compound; space group; system; theory; remark; result
H-decorated N vacancy close to the interface of Si₃N₄ on Si(001); -; d_int = 2.1 Å (in a-Si₃N₄, from interface #1); HSE06; "one site in one model; this method missed its lab check"; isotropic HFCC (29Si) of the atom with the largest spin population, charge state +1 -688.2 MHz
interstitial Ti near the interface of SiO2 on Si(001) (model 2); -; 1.0 Å into the Si from interface 1, bonded to 3 O + 1 Si at charge +2, bonded to 3 O + 1 Si at charge -1, Fermi level at the VBM of Si, against hcp Ti; r2SCAN; "one site in one model; not converged with the cell's size; not checked against measurements"; formation energy of the +2 charge state 0.32 eV
amorphous mixed oxide of indium, gallium and zinc in the atomic proportions 2:3:1; -; "O atom (neighbours Ga at 1.92 Å (which has 4 O), Ga at 1.95 Å (5 O), In at 2.19 Å (6 O), Zn at 2.39 Å (4 O); 2.42 Å from the defect) at interstitial H (charge -1; as H on metal; nearest metals Zn at 1.7 Å, Ga at 2.0 Å, In at 2.2 Å, In at 2.3 Å and Zn at 2.9 Å)"; HSE06 ΔSCF on r2SCAN geometries; "not checked against measurements; a learned potential made the glass; usually not the lowest form at this charge; without the cell's charged background, about 0.2 eV higher per unit of positive charge"; ΔBE(O 1s) relative to the O mean in the defect-free film -0.24 eV
rutile germanium dioxide; -; titanium at an interstitial site (Tiᵢ); r2SCAN; -; "shortest Ti–O bond length, q = +4 1.77 angstrom; shortest Ti–O bond length, q = +2 1.84 angstrom"
(V_O + H) near the interface of amorphous SiO₂ with overlying orthorhombic Hf₀.₅Zr₀.₅O₂(100); -; at a depth of 5.9 Å in orthorhombic Hf₀.₅Zr₀.₅O₂, measured from interface 1; HISS; "one site in one model; not checked against measurements"; ΔE_pass vs. H₂ molecules (exothermic < 0), E_F at midgap of o-Hf₀.₅Zr₀.₅O₂ -0.49 eV
ZnTe; F-43m; (100) surface, 18.3 Å slab, relaxed in the 1×1 cell, cut between atomic planes 1.53 Å apart, with Zn outermost on one side and Te on the other, on the side cut with Zn outermost, for the outermost Te atom; r2SCAN; "the clean faces are a reconstruction, which may need heat to form; may depend on the slab's thickness"; "out-of-plane displacement Δz from the bulk site (positive outward) 0.31 angstrom; lateral displacement relative to the bulk-terminated position 0.06 angstrom; Bader charge -0.55 e; shortest Te-Zn interatomic distance 2.71 angstrom"
amorphous InGaZnO₄ quenched at 3 K/ps; -; "O atom (neighbours Ga at 1.88 Å (which has 4 O), Ga at 1.88 Å (5 O), In at 2.07 Å (5 O); 3.93 Å from the defect) at an O vacancy (charge 0; the missing O was bonded to 2 In, 1 Ga and 1 Zn; nearest metals Zn at 1.5 Å, In at 1.9 Å, Ga at 2.1 Å, In at 3.0 Å and Ga at 3.6 Å), broadening width 1 eV, energies corrected to reproduce the experimental peak in ZnO"; LAK with a full core hole on r2SCAN geometries; "such values missed their lab check; a learned potential made the glass; includes a lasting rearrangement of the glass"; "oxygen K-edge photoabsorption onset (defined by σ reaching 0.25 Mb) 532.38 eV; center of gravity of the O K-edge absorption from 528 to 548 eV 538.62 eV; energy position of peak 1 of 2 in the O K-edge X-ray absorption near-edge structure 533.5 eV; O K-edge absorption peak energy (2nd of 2 peaks) 536.9 eV"
product complex of the gas-phase ligand exchange Rh(Me-amd)(CO)2 + Zn(C2H5)2 → Rh(C2H5)(CO)2 + Zn(Me-amd)(C2H5); -; "singlet; Me-amd: N,N'-dimethylacetamidinate"; ωB97X-D3(BJ); -; "Rh-N internuclear distance for the bond broken in going from reactants to products 2.09 angstrom; MBO of the Rh–N bond that breaks in the reaction 0.38; Zn-C internuclear distance for the bond broken in going from reactants to products 2.68 angstrom; MBO of the Zn–C bond that breaks in the reaction 0.12; Rh-C bond distance (bond that forms during the reaction) 2.11 angstrom; MBO(Rh–C) for the bond formed during the reaction 0.79"
(2×2)-O/Ru(0001) (0.25 ML, hcp hollow); -; "C atom (in a molecule with no bond to the surface; bonded to 3 H and Si; C-Si 1.87 Å) of intact adsorbed SiMe3(OEt), coverage 0.99 × 10¹⁴ cm⁻²"; PBEsol ΔSCF on r2SCAN+rVV10 geometries; its lab check passed, but had no case like this; C 1s binding energy (referenced to the Fermi level, calibrated to one measured line) 283.73 eV
amorphous mixed oxide of indium, gallium and zinc in the atomic proportions 3:2:1; -; O atom (bonded to 3 In and 1 Zn at 2.09 to 2.39 Å), melt-quench model no. 6, without defects; r2SCAN with semicore states; "such values missed their lab check; a learned potential made the glass; the sign means little, as η is near 1"; ¹⁷O quadrupolar coupling constant C_Q -2.51 MHz
otherwise H-covered Si(110); -; band of the Si-H stretch of SiH bonded to Ge and two Si (one mode per cell) beside the reacting site before the step Si2H6(g) → Si2H5* + H* (at two bonded surface atoms (bare Si and bare Ge)), 1.3 nm² cell; r2SCAN+rVV10; not checked against measurements; IR band intensity per simulation cell (electric field along the surface normal) 10 km/mol
layered hexagonal (held flat) GaN with Fe on 8.33% of the cation sites; -; stress-free, one quasi-random Ga44Fe4N48 cell; r2SCAN; not checked against measurements; energy difference from the wurtzite phase, E − E_wurtzite 455.6 meV per formula unit
amorphous mixed oxide of indium, gallium and zinc in the atomic proportions 2:1:1; -; "O atom (bonded to 2 In and 1 Ga; 2.62 Å from the defect) at an O vacancy with one H 2.3 Å away (charge -1; as H on metal; the missing O was bonded to 1 In and 2 Ga; the metals nearest to the vacant site are Ga at 1.7 Å, In at 1.7 Å, Ga at 2.2 Å, Zn at 3.2 Å and In at 3.2 Å)"; r2SCAN; "such values missed their lab check; a learned potential made the glass; it may ionize in a larger cell; metals trap two of the electrons, and in HSE06 such forms are almost never as stable as charge +1"; "¹⁷O quadrupolar coupling constant C_Q 5.36 MHz; EFG asymmetry parameter η 0.60"
amorphous mixed oxide of indium, gallium and zinc in the atomic proportions 2:1:3; -; "Zn atom (bonded to 4 O; to 5 O without the defect; 3.71 Å from the defect) at an O vacancy with one H 3.7 Å away (charge +1; as H on metal; the missing O was bonded to 3 In and 2 Zn; the metals nearest to the vacant site are Zn at 2.2 Å, In at 2.2 Å, In at 2.3 Å, In at 2.5 Å and Zn at 2.5 Å)"; HSE06 on r2SCAN geometries; "such values missed their lab check; a learned potential made the glass; the sign means little, as η is near 1"; ⁶⁷Zn quadrupolar coupling constant C_Q -36.1 MHz
cubic diamond (carbon); -; substitutional manganese atom, charge 0, spin 1/2, about D2d symmetry, nucleus: C with 4 C at 1.51 to 1.55 Å, 2.56 Å from the atom with the most spin, mean of 8 alike; HSE06; -; "isotropic HFCC for ¹³C 5.16 MHz; anisotropic ¹³C HFC A_aniso (A∥ = A_iso + 2A_aniso) 1.41 MHz; ∫(ρ↑ − ρ↓) dV over the atom's Voronoi cell 0.004 electrons; atomic s spin population ρ_s (PAW sphere) 0.001 electrons; integrated p spin density inside the atomic PAW sphere 0.003 electrons"
SiO2 on the polar faces of 4H-SiC; -; "O atom (bonded to 2 Si at 1.61 to 1.63 Å with an angle of 137°; 4.7 Å from the defect's centre; 5.3 Å into the amorphous SiO2 from the interface at the C face (000-1) of 4H-SiC) at an O vacancy (charge 0; 2.5 Å into the amorphous SiO2 from the interface at the C face (000-1) of 4H-SiC) in a stack"; r2SCAN ΔSCF on HSE06 geometries; "atoms' shifts narrowly missed their lab check; one small model of the interface"; O 1s core-level shift relative to the same atom in the defect-free structure -0.04 eV
monoclinic zirconia; -; iridium on the zirconium site (Ir_Zr), M_tot = 1 μ_B at q = -2, M_tot = 0 μ_B at q = -3; DD-r2SCAN; "one charge is never the lowest (negative U); the host also self-traps holes; such values missed their lab check"; "classical (Franck-Condon) emission energy for radiative hole capture at charge -3 3.51 eV; vertical optical ionization energy, hole to the valence band, initial charge state -2 5.37 eV"
Cl on O's site in amorphous In2O3; -; mean over sites; DD-PBE0; "a learned potential made the glass; not checked against measurements; the sites that gave a value needn't be typical; some of the neutral vacancies are shallow in r2SCAN, and may ionise in a larger cell"; Fermi level, counted upwards from the conduction band minimum, at which the ion takes two electrons and parts into a neutral O vacancy and a distant ion (charge +1) 0.37 eV
zinc-blende CdTe; F-43m; P on Te's site next to P on Te's site, charge +2, C1 symmetry, further mode above the host's phonon bands: the 2nd highest of 3, largest on a Cd with 3 Te as neighbours; r2SCAN; -; harmonic vibrational frequency 171 cm⁻¹
α-alumina; -; yttrium on the aluminum site paired with the oxygen vacancy (Y_Al–V_O), charge +1, spin 1/2, about C1 symmetry, nucleus: Al with 5 O at 1.75 to 1.97 Å, 3.83 Å from the atom with the most spin; HSE06; -; "²⁷Al C_Q 5.90 MHz; EFG asymmetry parameter η 0.62; ∫(ρ↑ − ρ↓) dV over the atom's Voronoi cell 0.082 electrons; atomic s spin population ρ_s (PAW sphere) 0.003 electrons; integrated p spin density inside the atomic PAW sphere 0.008 electrons; d-orbital spin population in the atom's PAW sphere 0.006 electrons"
amorphous ternary oxide containing indium and zinc in a mole ratio of 2 to 1; -; "O atom (neighbours In at 2.01 Å (which has 5 O), In at 2.08 Å (5 O), In at 2.13 Å (6 O); 3.47 Å from the defect) at an O vacancy holding one H (charge +1; as H on metal; the missing O was bonded to 2 In and 1 Zn; nearest metals Zn at 1.8 Å, In at 2.1 Å, In at 2.6 Å, In at 3.7 Å and Zn at 3.8 Å)"; r2SCAN; "not checked against measurements; a learned potential made the glass; includes a lasting rearrangement of the glass; without the cell's charged background, about 0.2 eV higher per unit of positive charge; with the core hole its sign may differ"; "O 1s BE shift (initial state only) vs. mean O BE of the defect-free film -0.09 eV; O 1s BE shift (initial state only, same atom, defective minus pristine) -0.57 eV"
tetragonal HfO₂ (P42/nmc); -; on a (101) polar-phase template at +3% epitaxial strain, each phase in its own minimum-energy orientation; HSE06 on r2SCAN+rVV10 geometries; "the same calculation in r2SCAN+rVV10 missed its lab check; the tetragonal cell is distorted, and is tetragonal only on average"; ΔE relative to the polar Pca2_1 film 29.6 meV per formula unit
borophosphosilicate glass (BPSG) with 3 B and 2 P atoms per 14 Si atoms (Si₂₈B₆P₄O₇₅ cell); -; reaction P=O + HCl → P(Cl)-OH of one molecule with one P=O bond, on average for 2 bonds taken as representative; r2SCAN on r2SCAN+rVV10 geometries; "barely checked against measurements; the glass is a bond-switching model; probably about 0.2 eV too low, to judge by coupled cluster on molecules; many such bonds gave no path; the molecule may have easier ways to react; at some sites it includes a lasting rearrangement of the glass"; saddle-point energy (isolated molecule + pristine glass taken as zero) 1.13 eV
rutile tin dioxide; P4₂/mnm; gallium on the tin site paired with hydrogen at an interstitial site (Ga_Sn–Hᵢ), charge +1, spin 1/2, about C1 symmetry, nucleus: O with 2 Sn at 2.18 Å, 1 Ga at 2.25 Å and 1 H at 2.45 Å, with the most spin; r2SCAN on HSE06 geometries; in a test radical the isotropic part was over 25% off the all-electron value; "isotropic ¹⁷O HFCC -84.2 MHz; A_dip(¹⁷O) (A∥ = A_iso + 2A_dip) -106 MHz"
reaction IrCp(CO)2* → Ir(CO)2* + (Cp)* on Ir(111) precovered with 5.0 O per nm²; -; slab area 1.61 × 10⁻¹⁴ cm² per cell; harmonic transition-state theory on rev-vdW-DF2; "this method missed its lab check on clean surfaces' barriers; DFT didn't follow the whole path; may be too fast, as any rise to the separated fragments isn't counted"; common logarithm of the reaction probability per surface collision from the gas phase at 300 °C, layer blocking not included 0.0
hydroxylated (101) face of α-cristobalite SiO₂ with 4.9 OH nm⁻² present as single silanols; -; "band of the Si-O stretch of OH bonded to Si (mixed with the bend of OH bonded to Si; motion of the slab's own bonds; 6 modes per cell) at the reacting site before the step Mo(CO)6 → Mo(CO)5* + CO, computational cell 1.6 nm² in area"; r2SCAN+rVV10; such values missed their lab check in r2SCAN+rVV10; "harmonic wavenumber of the lowest mode in the band 890 cm⁻¹; harmonic frequency ω of the band's highest-frequency mode 956 cm⁻¹; harmonic vibrational frequency for an electric field normal to the surface 919 cm⁻¹; ν̃_harm for in-plane polarised light 914 cm⁻¹"
tetragonal Ti₂CN; I4₁/amd; vacancy-mediated bismuth diffusion, atomically ordered alloy, impurity substituting for titanium and paired with a vacant titanium site; r2SCAN; this method missed its lab check; diffusion activation energy at constant vacancy concentration 3.82 eV
Sn on Ga's site with added F near the interface of amorphous HfO2 on amorphous InGaZnO4; -; 6.2 Å into the amorphous InGaZnO4 from interface 1; HSE06; "one site in one model; not checked against measurements"; "fluorine binding energy (positive when bound, relative to the free atom) for E_F at the top of the valence band of amorphous InGaZnO₄ 0.83 eV; binding energy of F relative to a free F atom (positive if bound), Fermi level at midgap of amorphous InGaZnO₄ 2.14 eV; F binding energy with E_F at the conduction band edge of a-InGaZnO₄ (free-atom reference, positive = bound) 3.45 eV"
amorphous In-Ga-Zn oxide (In:Ga:Zn = 3:1:2); -; "Zn atom (neighbours O at 1.94, 2.04 and 2.06 Å; H at 1.62 Å; nearest metal In at 3.02 Å; 1.62 Å from the defect) at an O vacancy holding one H (charge -1; as H on metal; the missing O was bonded to 1 In, 1 Ga and 2 Zn; nearest metals Ga at 2.0 Å, Zn at 2.1 Å, Zn at 2.1 Å, In at 2.5 Å and Ga at 3.3 Å)"; r2SCAN; "not checked against measurements; a learned potential made the glass; it may ionize in a larger cell; metals trap two of the electrons, and in HSE06 such forms are almost never as stable as charge +1; without the cell's charged background, about 0.2 eV higher per unit of positive charge; with the core hole its sign may differ"; "Zn 1s BE shift (initial state only) vs. mean Zn BE of the defect-free film 0.53 eV; Zn 1s BE shift (initial state only, same atom, defective minus pristine) 0.49 eV"
transition state 2 along the aqueous HF₂⁻ + NH₄⁺ pathway cleaving Si-N in Si(NHSiH₃)(NH₂)₂-NH₂, a cluster representing silicon nitride; -; "3 further explicit waters, etchant at 1 mol/L, its parts already together, associative path; at this point: Si-N breaks"; ωB97M-V/SMD//B3LYP-D4; -; "Si-N Wiberg bond order (bond to the leaving group) 0.13; intrinsic atomic orbital partial charge on the central silicon atom 1.82 e; net atomic charge of the leaving N from IAO population analysis -0.84 e"
3C-SiC; F-43m; interstitial Mn, charge +1, no free-carrier scattering; r2SCAN + T-matrix and Boltzmann transport; "this method missed its lab check on dopants that give free carriers; the defect's scattering is probably a little low; may not be converged in the phonon mesh"; "defect concentration giving Δκ_L/κ_L,0 = −10% at room temperature 7.1e+18 per cm³; defect concentration giving Δκ_L/κ_L,0 = −50% at room temperature 1.1e+20 per cm³"
reaction MoHCp(CO)3* → MoH(CO)3* + (Cp)* on Mo(110) precovered with 9.1 CO per nm²; -; slab area 1.75 × 10⁻¹⁴ cm² per cell; optB88-vdW//rev-vdW-DF2; "the same calculation in rev-vdW-DF2 missed its lab check on clean surfaces' barriers; only an estimate, as no saddle converged; the clean surface's value is doubtful"; ΔΔE_TS (covered − clean, each vs. gas phase) 3.98 eV